| compound | symmetry | system | theory | result |
|---|---|---|---|---|
| Gd3InS6 | Pnnm | - | HSE06 | computed minimum direct band gap 1.83 eV |
| Lu3MgAs3Te | P4/nmm | element: As | r2SCAN, with a core hole | site-averaged arsenic 3d5/2 XPS binding energy calculated with a core hole 39.95 eV; ΔEB of As 3d5/2 (max − min over sites) 0.03 eV |
| AlBiTeO6 | Pna2_1, No. 33 | - | r2SCAN (on a learned potential's structures, which DFT didn't relax again where its forces were small, with any size correction from that potential's own relaxations) | O vacancy migration barrier along the lowest-energy path 1.52 eV |
| (111) CdRbBr3 surface | Pnma, No. 62 | - | r2SCAN | surface energy γ 0.19 J m⁻² |
| Sc2TeSe | R-3m, No. 166 | - | r2SCAN | bulk elastic modulus 76 GPa |
| GaBaI3 | Pnma, No. 62 | - | HSE06 | computed minimum direct band gap 2.59 eV; computed energy gap including spin-orbit interaction 2.54 eV; theoretical density 4.54 g cm⁻³; energy above the convex hull of competing phases 57 meV per atom |
| YPt4Al | I4/mmm | - | r2SCAN | net magnetic moment μ 0.00 μ_B/atom |
| CaLu2HfSe6 | C2/m | - | r2SCAN | enthalpy of formation -1.98 eV/atom |
| Zr3CuBe5 | P-62m | (0001) surface | r2SCAN | surface energy γ 2.15 J m⁻² |
| (10-1) Ta2VO15As3 surface | Cc, No. 9 | - | r2SCAN+rVV10 | electron affinity at the semilocal level 6.81 eV; E_vac − E_VBM (semilocal DFT) 9.06 eV |
| MgZn2Be2Te5 | C2 | carriers: holes | HSE06 | hole mass mh along the lowest-mass direction with the HSE06 hybrid functional 0.44 m_e; largest principal hole effective mass (HSE06) 0.61 m_e; assured valence-band density of states effective mass at the HSE06 level 0.60 m_e; Nv*K* for holes (HSE06) 1.3; assured hole Fermi surface complexity factor (HSE06) 1.3; minimum vertical separation between the two highest valence bands near the VBM (HSE06) 0.03 eV |
| MoZr3Si4O16 | P-4m2, No. 115 | spin-paired calculation | r2SCAN | average volume per atom 10.8 Å3/atom |
| SnMgK2 | Cmcm, No. 63 | - | r2SCAN | theoretical density 2.45 g cm⁻³; energy above the convex hull of competing phases 8 meV per atom |
| Cu2Mn4TeSe6S | R-3m | - | r2SCAN | theoretical density 5.63 g cm⁻³; energy above the convex hull of competing phases 41 meV per atom; cohesive energy 3.55 eV/atom; Fermi-level density of states 0.42 per eV per atom |
| AuTmS2 | R-3m, No. 166 | - | r2SCAN | theoretical density 6.99 g cm⁻³; energy above the convex hull of competing phases 39 meV per atom |
| (100) La2Ca3Te2O12 surface | P2_1/c, No. 14 | - | r2SCAN | surface energy γ 0.91 J m⁻² |